| crystal | symmetry | functional | VB spin splitting [meV] | spin-splitting parameter α of the valence band [eV Å] | magnitude of the conduction-band spin splitting [meV] | CB spin-splitting coefficient α [eV Å] |
|---|---|---|---|---|---|---|
| monoclinic WO₃ | #14 | r2SCAN+SOC | 0.00 | 0.00 | 0.00 | 0.00 |